At the LDA level, Ti<sub>3</sub>CuZn<sub>2</sub> (#99) shows a V/N of 14 Å^3/atom.

According to PBEsol, Ti<sub>2</sub>Zr<sub>4</sub>N<sub>3</sub> (#8) has a lowest q = 0 optical phonon frequency ν<sub>opt</sub> (minus sign if imaginary) of 123.2 cm^-1, an electron-phonon coupling parameter of 0.501 and an electronic mean free path at T = 300 K of 2.101 nm.

According to SCAN+rVV10, BaCaZnCd (F-43m) (remark: doubtful: it includes the strain energy of another functional's geometry) has a formation energy of -0.3 eV/atom.

According to PBEsol, Cs<sub>2</sub>Pd<sub>2</sub>PtSe<sub>4</sub> (#69) (+1.5% equibiaxial strain in (010)) (remark: doubtful) has a direction-averaged optical dielectric constant of 7.124 and a directionally averaged long-wavelength refractive index of 2.669.

At the PET-OMat-S+D3(BJ) (machine-learned potential) level, K<sub>2</sub>TlVSe<sub>4</sub> (#121) (uniaxial strain ∥ [001]: -1%) (remark: without LO-TO splitting) shows a maximum zone-center phonon frequency (no LO-TO splitting) of 371 cm^-1.

At the PBEsol level, Ba<sub>2</sub>AuIn<sub>3</sub> (#8) (under 4 GPa pressure) shows a DOS near E<sub>F</sub> (about ±0.2 eV) of 0.710 states/eV per atom.

At the r2SCAN level, SrCaAu<sub>2</sub>Zn (#44) shows a longest Sr bond length in the first coordination shell of 3.932 Å.

At the HSE06 level, CuAuTe<sub>2</sub> (#156) shows a calculated band-gap energy of 0.0 eV.